DFT results

r2SCAN+rVV10 predicts that a gain peak (mostly the Mo-H stretch of MoH bonded to two N and O) in the infrared difference spectrum (after less before, reacting groups only, field normal to the surface, 20 cm-1 line width) of the step O-Mo(NMe2)3* → O-MoH(NMe2)2* + MeN=CH2 (earlier: Mo(NMe2)4 binds at O-H and loses NMe2 as HNMe2) on alpha-cristobalite SiO2 (101) surface carrying 4.9 × 10¹⁴ single silanols/cm² (cell covering 1.6 square nanometres) (remark: such values missed their lab check in r2SCAN+rVV10; the product may have lower forms) has a harmonic frequency of 1810 cm^-1.